{"compound": "amorphous InGaZnO_x (In/Ga/Zn molar ratio 3/2/1)", "system": "O atom (neighbours Ga at 1.86 Å (which has 4 O), In at 2.11 Å (5 O), In at 2.20 Å (6 O)), quenched, defect-free, sample ID 5, 1 eV broadening applied, energy calibrant: measured ZnO peak", "method": "LAK with a full core hole on r2SCAN geometries", "remark": "not checked against measurements; a learned potential made the glass", "X-ray absorption cross-section σ at O K-edge peak 1 of 4 [Mb]": 1.18, "cross section at the 2nd of 4 maxima in the O K-edge NEXAFS [Mb]": 0.84, "O K-edge XANES intensity at the top of peak 3 of 4 (as a cross section) [Mb]": 0.41, "maximum cross-section of the 4th of 4 peaks in the O K-edge absorption spectrum [Mb]": 0.37}
{"compound": "amorphous In-Ga-Zn oxide (In:Ga:Zn = 1:3:2)", "system": "O atom (neighbours Ga at 1.92 Å (which has 4 O), Ga at 1.97 Å (4 O), In at 2.18 Å (5 O); 2.51 Å from the defect) at an O vacancy (charge +2; the missing O was bonded to 1 In and 2 Ga; nearest metals Ga at 2.3 Å, In at 2.3 Å, Ga at 2.8 Å, Ga at 3.2 Å and Ga at 3.2 Å), 1 eV broadening, energy scale calibrated to ZnO's measured peak", "method": "r2SCAN with a full core hole", "remark": "not checked against measurements; a learned potential made the glass", "X-ray absorption cross-section σ at O K-edge peak 1 of 5 [Mb]": 1.17, "cross section at the 2nd of 5 maxima in the O K-edge NEXAFS [Mb]": 0.72, "O K-edge XANES intensity at the top of peak 3 of 5 (as a cross section) [Mb]": 0.69, "maximum cross-section of the 4th of 5 peaks in the O K-edge absorption spectrum [Mb]": 0.64, "maximum cross-section of the 5th of 5 peaks in the O K-edge absorption spectrum [Mb]": 0.57}
{"compound": "amorphous InGaZnO4 cooled from the melt at 270 K/ps", "system": "O atom (neighbours Ga at 1.80 Å (which has 4 O), Ga at 1.91 Å (5 O), In at 2.18 Å (5 O); 1.93 Å from the defect) at an O vacancy (charge +2; the missing O was bonded to 1 In, 2 Ga and 1 Zn; nearest metals Ga at 2.1 Å, In at 2.2 Å, Ga at 2.3 Å, Zn at 2.4 Å and Ga at 3.6 Å), broadened by 1 eV, energy scale aligned to the experimental peak of ZnO", "method": "LAK with a full core hole on r2SCAN geometries", "remark": "not checked against measurements; a learned potential made the glass", "maximum cross section σ_max of the sole O K-edge absorption peak [Mb]": 1.13}
{"compound": "amorphous Ga-Zn mixed oxide with a molar Ga-to-Zn ratio of 5:1", "system": "O atom (neighbours Ga at 1.87 Å (which has 4 O), Ga at 1.87 Å (4 O), Zn at 1.97 Å (4 O); 2.53 Å from the defect) at an O vacancy (charge 0; the missing O was bonded to 2 Ga and 1 Zn; nearest metals Ga at 1.4 Å, Ga at 1.6 Å, Zn at 2.3 Å, Ga at 2.8 Å and Ga at 3.2 Å), broadened by 1 eV, energy scale aligned to the experimental peak of ZnO", "method": "r2SCAN with a full core hole", "remark": "not checked against measurements; a learned potential made the glass", "X-ray absorption cross-section σ at O K-edge peak 1 of 2 [Mb]": 1.34, "cross section at the 2nd of 2 maxima in the O K-edge NEXAFS [Mb]": 0.36}
{"compound": "amorphous Ga-Zn oxide (Ga:Zn = 2:1)", "system": "O atom (neighbours Ga at 1.87 Å (which has 5 O), Ga at 1.92 Å (3 O), Zn at 1.93 Å (4 O); 3.07 Å from the defect) at an O vacancy (charge 0; the missing O was bonded to 3 Ga; nearest metals Ga at 1.6 Å, Ga at 1.7 Å, Ga at 2.4 Å, Ga at 2.8 Å and Zn at 3.1 Å), 1 eV broadening, energy scale calibrated to ZnO's measured peak", "method": "r2SCAN with a full core hole", "remark": "not checked against measurements; a learned potential made the glass; includes a lasting rearrangement of the glass", "X-ray absorption cross-section σ at O K-edge peak 1 of 3 [Mb]": 0.83, "cross section at the 2nd of 3 maxima in the O K-edge NEXAFS [Mb]": 1.03, "O K-edge XANES intensity at the top of peak 3 of 3 (as a cross section) [Mb]": 0.62}
{"compound": "amorphous In-Zn mixed oxide with a molar In-to-Zn ratio of 2:1", "system": "O atom (neighbours Zn at 1.93 Å (which has 4 O), Zn at 2.07 Å (3 O), In at 2.16 Å (6 O), In at 2.41 Å (6 O); 3.54 Å from the defect) at an O vacancy (charge 0; the missing O was bonded to 1 In and 2 Zn; nearest metals Zn at 1.7 Å, In at 1.8 Å, Zn at 2.4 Å, In at 3.5 Å and In at 3.5 Å), broadened by 1 eV, energy scale aligned to the experimental peak of ZnO", "method": "LAK with a full core hole on r2SCAN geometries", "remark": "not checked against measurements; a learned potential made the glass; includes a lasting rearrangement of the glass", "X-ray absorption cross-section σ at O K-edge peak 1 of 5 [Mb]": 1.12, "cross section at the 2nd of 5 maxima in the O K-edge NEXAFS [Mb]": 0.51, "O K-edge XANES intensity at the top of peak 3 of 5 (as a cross section) [Mb]": 0.51, "maximum cross-section of the 4th of 5 peaks in the O K-edge absorption spectrum [Mb]": 0.52, "maximum cross-section of the 5th of 5 peaks in the O K-edge absorption spectrum [Mb]": 0.48}
{"compound": "amorphous In-Ga mixed oxide with a molar In-to-Ga ratio of 2:1", "system": "O atom (neighbours Ga at 1.93 Å (which has 5 O), In at 2.11 Å (6 O), In at 2.18 Å (5 O); 1.87 Å from the defect) at an O vacancy (charge +2; the missing O was bonded to 3 In and 1 Ga; nearest metals Ga at 2.1 Å, In at 2.2 Å, In at 2.6 Å, In at 2.6 Å and Ga at 3.3 Å), broadened by 1 eV, energy scale aligned to the experimental peak of ZnO", "method": "r2SCAN with half a core hole", "remark": "not checked against measurements; a learned potential made the glass", "X-ray absorption cross-section σ at O K-edge peak 1 of 4 [Mb]": 1.22, "cross section at the 2nd of 4 maxima in the O K-edge NEXAFS [Mb]": 0.86, "O K-edge XANES intensity at the top of peak 3 of 4 (as a cross section) [Mb]": 0.66, "maximum cross-section of the 4th of 4 peaks in the O K-edge absorption spectrum [Mb]": 0.45}
{"compound": "amorphous Ga-Zn mixed oxide with a molar Ga-to-Zn ratio of 1:5", "system": "O atom (neighbours Ga at 1.88 Å (which has 4 O), Zn at 1.97 Å (4 O), Zn at 2.01 Å (3 O), Zn at 2.03 Å (4 O); 3.19 Å from the defect) at an O vacancy (charge +2; the missing O was bonded to 2 Ga and 1 Zn; nearest metals Zn at 2.3 Å, Ga at 2.9 Å, Ga at 2.9 Å, Zn at 3.0 Å and Zn at 3.2 Å), broadened by 1 eV, energy scale aligned to the experimental peak of ZnO", "method": "r2SCAN with half a core hole", "remark": "not checked against measurements; a learned potential made the glass; includes a lasting rearrangement of the glass", "X-ray absorption cross-section σ at O K-edge peak 1 of 4 [Mb]": 1.02, "cross section at the 2nd of 4 maxima in the O K-edge NEXAFS [Mb]": 0.86, "O K-edge XANES intensity at the top of peak 3 of 4 (as a cross section) [Mb]": 0.91, "maximum cross-section of the 4th of 4 peaks in the O K-edge absorption spectrum [Mb]": 0.97}
{"compound": "amorphous InGaZnO_x (In/Ga/Zn molar ratio 5/1/6)", "system": "O atom (neighbours Zn at 1.90 Å (which has 3 O), Zn at 1.95 Å (4 O), Zn at 1.98 Å (4 O), Zn at 2.09 Å (4 O); 2.61 Å from the defect) at an O vacancy (charge +2; the missing O was bonded to 2 In and 2 Zn; nearest metals Zn at 2.1 Å, In at 2.2 Å, In at 2.6 Å, Zn at 2.8 Å and Zn at 3.1 Å), broadened by 1 eV, energy scale aligned to the experimental peak of ZnO", "method": "LAK with a full core hole on r2SCAN geometries", "remark": "not checked against measurements; a learned potential made the glass", "X-ray absorption cross-section σ at O K-edge peak 1 of 3 [Mb]": 1.09, "cross section at the 2nd of 3 maxima in the O K-edge NEXAFS [Mb]": 0.72, "O K-edge XANES intensity at the top of peak 3 of 3 (as a cross section) [Mb]": 0.37}
{"compound": "amorphous In-Ga mixed oxide with a molar In-to-Ga ratio of 1:5", "system": "O atom (neighbours Ga at 1.85 Å (which has 4 O), Ga at 1.92 Å (5 O), Ga at 1.98 Å (5 O)), quenched, defect-free, sample ID 1, 1 eV broadening applied, energy calibrant: measured ZnO peak", "method": "r2SCAN with a full core hole", "remark": "not checked against measurements; a learned potential made the glass", "X-ray absorption cross-section σ at O K-edge peak 1 of 3 [Mb]": 1.17, "cross section at the 2nd of 3 maxima in the O K-edge NEXAFS [Mb]": 0.81, "O K-edge XANES intensity at the top of peak 3 of 3 (as a cross section) [Mb]": 0.64}
{"compound": "amorphous In-Ga oxide (In:Ga = 1:1)", "system": "O atom (neighbours Ga at 1.91 Å (which has 5 O), In at 2.04 Å (5 O), In at 2.13 Å (6 O)), defect-free, quenched sample 6, 1 eV broadening, energy scale calibrated to ZnO's measured peak", "method": "LAK with a full core hole on r2SCAN geometries", "remark": "not checked against measurements; a learned potential made the glass", "X-ray absorption cross-section σ at O K-edge peak 1 of 3 [Mb]": 0.73, "cross section at the 2nd of 3 maxima in the O K-edge NEXAFS [Mb]": 0.93, "O K-edge XANES intensity at the top of peak 3 of 3 (as a cross section) [Mb]": 0.35}
{"compound": "amorphous In-Ga-Zn oxide (In:Ga:Zn = 1:4:1)", "system": "O atom (neighbours Ga at 1.80 Å (which has 4 O), Ga at 2.03 Å (3 O), In at 2.11 Å (5 O); 3.17 Å from the defect) at an O vacancy (charge 0; the missing O was bonded to 1 In and 3 Ga; nearest metals Ga at 1.5 Å, Ga at 2.0 Å, Ga at 2.4 Å, In at 2.5 Å and Ga at 3.2 Å), 1 eV broadening, energy scale calibrated to ZnO's measured peak", "method": "LAK with a full core hole on r2SCAN geometries", "remark": "not checked against measurements; a learned potential made the glass", "X-ray absorption cross-section σ at O K-edge peak 1 of 3 [Mb]": 0.83, "cross section at the 2nd of 3 maxima in the O K-edge NEXAFS [Mb]": 1.00, "O K-edge XANES intensity at the top of peak 3 of 3 (as a cross section) [Mb]": 0.42}
{"compound": "amorphous Ga-Zn mixed oxide with a molar Ga-to-Zn ratio of 1:2", "system": "O atom (neighbours Ga at 1.90 Å (which has 4 O), Ga at 2.00 Å (5 O), Zn at 2.03 Å (4 O), Zn at 2.09 Å (4 O)), quenched, defect-free, sample ID 4, 1 eV broadening applied, energy calibrant: measured ZnO peak", "method": "LAK with a full core hole on r2SCAN geometries", "remark": "not checked against measurements; a learned potential made the glass", "X-ray absorption cross-section σ at O K-edge peak 1 of 2 [Mb]": 1.02, "cross section at the 2nd of 2 maxima in the O K-edge NEXAFS [Mb]": 0.94}
{"compound": "amorphous In-Ga mixed oxide with a molar In-to-Ga ratio of 1:2", "system": "O atom (neighbours Ga at 1.83 Å (which has 4 O), Ga at 1.93 Å (5 O), In at 2.11 Å (5 O)), quenched, defect-free, sample ID 7, 1 eV broadening applied, energy calibrant: measured ZnO peak", "method": "r2SCAN with a full core hole", "remark": "not checked against measurements; a learned potential made the glass", "X-ray absorption cross-section σ at O K-edge peak 1 of 4 [Mb]": 1.18, "cross section at the 2nd of 4 maxima in the O K-edge NEXAFS [Mb]": 0.77, "O K-edge XANES intensity at the top of peak 3 of 4 (as a cross section) [Mb]": 0.82, "maximum cross-section of the 4th of 4 peaks in the O K-edge absorption spectrum [Mb]": 0.46}
{"compound": "amorphous In-Ga-Zn oxide (In:Ga:Zn = 2:1:3)", "system": "O atom (neighbours Ga at 1.88 Å (which has 5 O), In at 2.19 Å (6 O), In at 2.22 Å (6 O), In at 2.29 Å (6 O)), defect-free, quenched sample 5, 1 eV broadening, energy scale calibrated to ZnO's measured peak", "method": "r2SCAN with half a core hole", "remark": "not checked against measurements; a learned potential made the glass", "X-ray absorption cross-section σ at O K-edge peak 1 of 3 [Mb]": 1.08, "cross section at the 2nd of 3 maxima in the O K-edge NEXAFS [Mb]": 0.68, "O K-edge XANES intensity at the top of peak 3 of 3 (as a cross section) [Mb]": 1.10}
{"compound": "amorphous InGaZnO_x (In/Ga/Zn molar ratio 2/3/1)", "system": "O atom (neighbours Ga at 1.92 Å (which has 4 O), Ga at 2.15 Å (5 O), In at 2.17 Å (5 O), In at 2.26 Å (6 O)), quenched, defect-free, sample ID 7, 1 eV broadening applied, energy calibrant: measured ZnO peak", "method": "r2SCAN with a full core hole", "remark": "not checked against measurements; a learned potential made the glass", "X-ray absorption cross-section σ at O K-edge peak 1 of 4 [Mb]": 1.03, "cross section at the 2nd of 4 maxima in the O K-edge NEXAFS [Mb]": 0.76, "O K-edge XANES intensity at the top of peak 3 of 4 (as a cross section) [Mb]": 0.51, "maximum cross-section of the 4th of 4 peaks in the O K-edge absorption spectrum [Mb]": 0.43}